DFT results

With DFT (PBEsol), we obtain for randomly placed Br atoms on Rh sites in Rh (rhodium) in Fm-3m, cubic (c = 2.9/100 per lattice site) a ρ_calc of 12.5 g/cm3 and a ΔV/V0 vs. the defect-free crystal with equal site count (uncertainty ≥ 0.5 percentage points) of 1.1 %.
Calculations on COOH* dissociation into CO* and OH* on Ir(100) with harmonic transition-state theory on optB88-vdW//rev-vdW-DF2 (remark: the same calculation in rev-vdW-DF2 missed its lab check on barriers) yield a 200 °C forward rate constant, log10(k/s⁻¹) of 8.6, a 300 °C forward rate constant, log10(k/s⁻¹) of 9.5, a 400 °C forward rate constant, log10(k/s⁻¹) of 10.1 and a log10 of the backward rate constant in site⁻¹ s⁻¹ at 300 °C and unit coverages of 2.1.
Calculations on the reaction Ti(C6H6)2(NH3)* → Ti(C6H6)(NH3)* + C6H6* on N/Ti-terminated TiN(100) with r²SCAN+rVV10//rev-vdW-DF2 (remark: the same calculation in rev-vdW-DF2 missed its lab check; the path may rise further; only an estimate, as no saddle converged) yield an activation energy from the adsorbed reactant of 0.77 eV.
Calculations on a surface Si atom (bonded to 4 Ni and Si, and to Si of the adsorbate; 0.2 Å above the adsorbate-free surface's top heavy atom; one of 2 alike) beside intact adsorbed SiF2 on clean (010)-oriented NiSi surface (Pnma convention, b shorter than a and c) (at a coverage of 0.89/nm²) with r²SCAN+rVV10 (remark: the thin slab distorts; the surface is metastable, as it has a lower form; at best metastable, as a reacted form is lower) yield a d_min(Si–Ni) of 2.28 Å, a maximum Si–Ni bond length of 2.48 Å, a length of the Si–Si bond of 2.46 Å and a Si–Si_ads bond length of 2.38 Å.
Calculations on interstitial nickel in W (tungsten) in Pm-3n, cubic with optB86b-vdW on r²SCAN geometries (remark: not checked against measurements) yield a Ni defect formation energy (reference: elemental bulk Ni) of 4.57 eV.
Calculations on Si(OH)3-Si(OH)3 as a silicon cluster model, Si-Si bond oxidized by H2O2(aq) (3 additional explicit water molecules, 1 M etchant, stepwise oxidation) with ωB97M-V/SMD//B3LYP-D4 (remark: this method missed its lab check) yield a gas-phase electronic contribution to the activation free energy at 25 °C of -47.0 kJ mol⁻¹, an implicit-solvent correction to the activation free energy at 25 °C of 68.8 kJ mol⁻¹, a contribution of the zero-point energy change to the free energy of activation at 25 °C of 6.2 kJ mol⁻¹, a thermal enthalpy correction to ΔG‡ (excluding ZPE) at 25 °C of -5.4 kJ mol⁻¹ and a −TΔS contribution to ΔG‡ at 25 °C of 65.4 kJ mol⁻¹.
With PBEsol ΔSCF on r²SCAN geometries, we obtain for a chlorine–gallium defect pair (Cl_O–Ga_Zr) in monoclinic zirconia in P2_1/c, monoclinic (charge 0, on the O site with 3 Zr at 2.05 to 2.16 Å, atom: Ga with 5 O at 1.89 to 2.10 Å and 1 Cl at 2.31 Å, part of the defect) (remark: such values missed their lab check, which had only other elements) a Ga 2p XPS chemical shift vs. Ga on the Zr site (q = -1) of 0.25 eV.
With HSE06 hybrid DFT, we obtain for a magnesium–zirconium defect pair (Mg_Sc–Zr_Sc) in cubic scandium oxide in Ia-3, cubic (charge-state-specific ground-state geometry) (remark: not checked against measurements) an Ω_rel at q = 0 of 0.0 Å^3, a biaxial strain coefficient of the defect formation energy ((001) plane, tensile positive), lowest value over all orientations, charge state 0 of -2 meV/%, a (dE_f/dε_∥)_max over orientations, (001) biaxial strain, tension positive, q = 0 of 1 meV/%, a dE_f/dε for uniaxial stress ∥ [110] (ε > 0 in tension, q = 0, min. over orientations) of -6 meV/% and a dE_f/dε for uniaxial stress ∥ [110] (ε > 0 in tension, q = 0, max. over orientations) of 4 meV/%.
Calculations on V_O containing one H in amorphous In_1Ga_1Mg_1O_x with HSE06 hybrid DFT (remark: a learned potential made the glass; not checked against measurements) yield a std. dev. of ΔEr per H over sites, vacancy filled from H2 gas, charge 0 when empty and +1 when filled, Fermi level at the conduction band minimum of 0.45 eV and a std. dev. of ΔEr per H over sites, vacancy filled from H2 gas, charge +2 when empty and +1 when filled, Fermi level at the conduction band minimum of 0.47 eV.
With RPBE on r²SCAN geometries, we obtain for the recoil ejection of H2O from the surface of rearranged form of amorphous Al2O3 with OH, then modified (added HF: 5.4 per nm²) (kick along the outward normal to the group H2O as a whole, which has no covalent bonds to the surface and whose O lies 0.96 Å below the highest atom, 1.11 nm² cell at 0 K) (remark: not checked against measurements; a learned potential made the glass) a neutral H2O removal energy at frozen geometry of 0.78 eV.
Calculations on Ru(acac)3 adsorbed on Ru(10-15) precovered with 1.2 acac per nm² (1.69 nm² cell, acac: acetylacetonate) with RPBE//rev-vdW-DF2 (remark: the same calculation in rev-vdW-DF2 missed its lab check on clean surfaces) yield a chemisorption or physisorption energy (negative if bound) of 1.19 eV and a coverage-induced change in adsorption energy from the clean surface (positive if weaker) of 2.64 eV.
Calculations on single Br atom on free-standing graphene, V6 pore, 6 rim C–H terminations (one H per rim atom) with HSE06-D3(BJ) on r²SCAN+rVV10 geometries (remark: r2SCAN+rVV10 missed the one such barrier measured; the atom probably desorbs more easily than it passes; partly strain, at r2SCAN+rVV10's lattice constant) yield a barrier to cross the sheet from the site where it first adsorbs of 2.50 eV.